[r²SCAN+rVV10//rev-vdW-DF2] reaction Ru(C2H5)Cp(CO)2* + H* → Ru(C2H5)(CO)2* + CpH* on Ru(0001) precovered with 7.5 H per nm², periodic surface cell of 1.59 square nanometres (remark: the same calculation in rev-vdW-DF2 missed its lab check on clean surfaces' barriers; a lower path, on which other bonds change too, may exist; DFT didn't follow the whole path; the clean surface's cell may differ in width; the clean surface's value is doubtful): change in transition-state energy from the clean surface, with both energies relative to the gas = 0.90 eV